DFT-r2SCAN gives Hf6TiN8 (space group P63mc) a density of 11.29 g/cm³, an energy above competing phases of 154 meV/atom, a cohesive energy of 7.16 eV/atom and a states at Fermi level of 0.18 per eV per atom.
r2SCAN+rVV10 gives Cu2ZnSnTe2Se2 (space group C2) a density of 5.92 g/cm³, an energy above competing phases of 36 meV/atom and a cohesive energy of 3.32 eV/atom.
DFT-r2SCAN gives TaMn2Al5 (space group I4/mmm) a density of 6.09 g/cm³, a cohesive energy of 4.36 eV/atom and a states at Fermi level of 0.51 per eV per atom.
DFT-r2SCAN predicts that Mo2SiO6 (space group Pbcn) (no spin) has a density of 5.99 g/cm³ and a cohesive energy of 5.98 eV/atom.